monoclinic Ca$_{2}$LaInSe$_{3}$S (Pm); MS1; enthalpy of formation -1.73 eV/atom